Calculated properties

| formula | case | theory | remark | result |
|---|---|---|---|---|
| AlN:Zn,Ge (25 and 25 cat%, respectively), layered hexagonal structure with the layers fixed flat | zero pressure, one Al24Zn12Ge12N48 SQS | DFT (PBEsol) | not checked against measurements | energy above the wurtzite phase 342.3 meV per formula unit |
| gaseous GaHBr | name: bromohydridogallium | binary-encounter-Bethe (BEB) theory on G0W0 levels//ωB97X-D3(BJ) | not checked against measurements | total electron-impact ionization cross section Q_ion(70 eV) 8.18 Å²; total electron-impact ionization cross section Q_ion(100 eV) 7.69 Å²; total electron-impact ionization cross section Q_ion(200 eV) 5.97 Å²; total electron-impact ionization cross section Q_ion(500 eV) 3.60 Å²; total electron-impact ionization cross section Q_ion(1000 eV) 2.25 Å² |
| Co diffusion along the Σ5(310)[001] STGB in fcc Ir | - | DFT (r2SCAN) | this method missed its lab check | energy of Co in the substitutional position above its ground-state configuration there 0.00 eV; interstitial or interstitialcy Co defect energy, with the most stable Co state there as zero 0.64 eV |
| ZnTe (F-43m) at 6.25% Al occupancy of the Zn site (1.1×10²¹ Al atoms per cm³) | regular array of uncharged dopant atoms, r2SCAN+rVV10-optimized cell of the undoped host, spin-orbit effects omitted | HSE06 on r2SCAN geometries | not checked against measurements | height of the Fermi level above the conduction band bottom for rigid-band doping of the pure crystal to the same free-electron density 0.731 eV; D(EF) for rigid bands of the pure host at matched electron density 7.1e+21 per eV per cm³ |
| non-crystalline In–Ga–Zn oxide with [In]:[Ga]:[Zn] = 1:3:2 | O atom (neighbours Ga at 1.86 Å (which has 4 O), Zn at 2.03 Å (4 O), Zn at 2.11 Å (4 O), In at 2.27 Å (6 O)), undefected host, quenched structure no. 8, broadening width 1 eV, energies corrected to reproduce the experimental peak in ZnO | LAK with a full core hole on r2SCAN geometries | such values missed their lab check; a learned potential made the glass | onset energy of the oxygen K-edge NEXAFS spectrum at the 0.25 Mb level 532.71 eV; center of mass of the O K-edge XAS spectrum between 528 and 548 eV 538.40 eV; position of the 1st of 2 absorption peaks at the O K edge 534.6 eV; O K-edge absorption peak energy (2nd of 2 peaks) 545.5 eV |
| gas-phase abstraction from B(CH3)3 by atomic oxygen to form B(CH2)(CH3)2 and OH | - | transition-state theory with Eckart tunneling on PW6B95-D3(BJ)//ωB97X-D3(BJ) | - | log10 k_HPL at 100 °C (k in cm³/molecule/s) -12.2; log10 k_HPL at 200 °C (k in cm³/molecule/s) -12.1; log10 k_HPL at 300 °C (k in cm³/molecule/s) -11.9; log10 k_HPL at 400 °C (k in cm³/molecule/s) -11.8 |
| N on O's site in amorphous Ga-Zn oxide (Ga:Zn = 5:1) | at an O site originally bonded to Ga at 1.81 Å, Ga at 1.92 Å, Zn at 2.02 Å, Fermi level at the conduction band minimum, against ½N2 and ½O2 | HSE06 (relaxed in HSE06) | a learned potential made the glass; not checked against measurements, and a related check on crystals missed; one site in one model | formation energy in charge state +1 6.04 eV; formation energy in charge state 0 4.48 eV; formation energy in charge state -1 2.94 eV |
| SiHCl3 on the fluorinated (111) surface of bixbyite In2O3 carrying 3.4 bridging F atoms per nm² | coverage 0.56 per nm², reacted: split into SiCl3 (on O) and H (on F and O), 1 Si-H bond opened | rev-vdW-DF2//r2SCAN+rVV10 | not checked against measurements; electrons probably enter the slab's conduction band, so it's sensitive to the cell and method; other products may be lower | ΔE_ads, reactive, from the gas phase (exothermic < 0) -1.94 eV |
| hydroxylated α-cristobalite SiO2(101) (single silanols, 4.9 OH/nm²) | reaction O-H* + GaCl3 → O-GaCl2* + HCl (first ligand exchange), simulation cell of area 1.63 nm² | transition-state theory on rev-vdW-DF2//r2SCAN+rVV10 | r2SCAN+rVV10 missed its lab check on barriers | common logarithm of the reaction rate in s⁻¹ per open site under 1 Torr of reactant gas at 300 °C 3.9; common logarithm of the reaction rate in s⁻¹ per open site under 1 Torr of reactant gas at 400 °C 3.4; log10 k for the surface reaction of the adsorbed reactant (k in s⁻¹, 100 °C) 3.4; log10 k for the surface reaction of the adsorbed reactant (k in s⁻¹, 200 °C) 5.3; log10 k for the surface reaction of the adsorbed reactant (k in s⁻¹, 300 °C) 6.5; log10 k for the surface reaction of the adsorbed reactant (k in s⁻¹, 400 °C) 7.4 |
| amorphous indium zinc oxide with an atomic In:Zn ratio of 5:1 | Zn atom (bonded to 5 O at 2.01 to 2.27 Å), no defects, quench #3 | DFT (r2SCAN) | such values missed their lab check; a learned potential made the glass | electric quadrupole interaction constant C_Q(⁶⁷Zn) 12.6 MHz; asymmetry parameter η of the electric field gradient tensor 0.47 |
| K_W substitutional defect in amorphous W64B20N16 | sample mean, one value per site | PBEsol on r2SCAN geometries | not checked against measurements; a learned potential made the glass; only 1 site gave a value; sites were chosen for an easy hop of the host's atom | binding energy of the solute–V_W pair at neighbouring sites (positive = bound) 1.35 eV |
| non-crystalline In–Ga–Zn oxide with [In]:[Ga]:[Zn] = 3:1:1 | Zn atom (bonded to 4 O; 2.81 Å from the defect) at interstitial H (charge +1; as a hydroxyl; nearest metals Ga at 2.4 Å, In at 2.6 Å, In at 2.7 Å, Zn at 2.8 Å and In at 3.0 Å) | DFT (r2SCAN) | not checked against measurements; a learned potential made the glass; without the cell's charged background, about 0.2 eV higher per unit of positive charge; with the core hole its sign may differ | ΔEB(Zn 1s, initial state) with respect to the pristine-film Zn average -0.31 eV; initial-state zinc 1s core-electron binding energy minus that of the same atom without the defect 0.17 eV |
| reaction 2 Co(iPr-dad)2(g) + SiHCl3(g) → Co2Si(s) + 21/2 C2H4(g) + 8 HCN(g) + 3 CH4(g) + 3 HCl(g) | iPr-dad: 1,4-diisopropyl-1,4-diazabutadiene | ωB97M(2) with measured sublimation enthalpies and rev-vdW-DF2's formation energy of the solid | the same calculation in ωB97M-V missed its lab check | ΔH(298 K) of reaction 15.98 eV |
| InAlP2 (P-4m2) containing 1.4×10²¹ Cd atoms/cm³ in place of 12.5% of the Al atoms | ordered alloy, neutral dopants in a periodic supercell, undoped r2SCAN lattice parameters, without SOC | HSE06 on r2SCAN geometries | not checked against measurements; the band is ill-defined at some k-points; the mass is rough, as the band is strongly mixed | doped-to-undoped band velocity ratio at the Fermi surface, corrected for supercell band folding 1.04 |
| monoclinic ZrO2 | Sc_Zr–Sc_Zr pair, in the q = 0 charge state | DFT (r2SCAN) | - | partial charge q from Bader analysis of one O atom 3.0 Å away from the defect center, the lower in signed value of 2 types there -1.35 e; Bader charge of one O atom 3.0 Å from the defect center (higher value of the 2 types at that distance) -1.28 e; O Bader charge (one atom, 3.2 Å from the defect center) -1.36 e; Zr Bader charge (one atom, 3.5 Å from the defect center) 2.67 e; O Bader charge (one atom, 3.7 Å from the defect center) -1.35 e; O Bader charge (one atom, 3.9 Å from the defect center) -1.35 e |
| N-on-O substitutional center near the interface of SiO2 with the polar basal planes of 4H-SiC | depth 0.9 Å in a-SiO2 from interface 1, on Si-face 4H-SiC (0001), site with 2 Si bonds | HISS | one site in one model; its rebonding leaves an atom further out short of a bond; the same calculation in HSE06 missed its lab check | defect effective U parameter centered on charge state 0 1.33 eV |